## monoclinic CaLiB9 (space group C2/m, monoclinic)
r2SCAN results
net magnetic moment: 0.0 μB per atom

## rhombohedral In3AsSe3 (space group R3m, rhombohedral)
r2SCAN+rVV10 results
net magnetic moment: 0.0 μB per atom

## ZnSiP2 (space group Pna21)
r2SCAN results
net magnetic moment: 0.0 μB per atom

## cubic HfMn2O7 (space group Pa-3, cubic)
r2SCAN results
net magnetic moment: 0.0 μB per atom

## pyrochlore Ru4Pb4O13
r2SCAN results
net magnetic moment: 0.0 μB per atom

## orthorhombic MnNbSi (space group Pnma, orthorhombic)
r2SCAN results
net magnetic moment: 0.7 μB per atom

## Y2MoN4 (space group Pnma)
HSE06 results
net magnetic moment: 0.0 μB per atom

## monoclinic TaHoPr2N4 (space group C2/c, monoclinic)
PBEsol results
remark: 4f moments left out
net magnetic moment: 0.0 μB per atom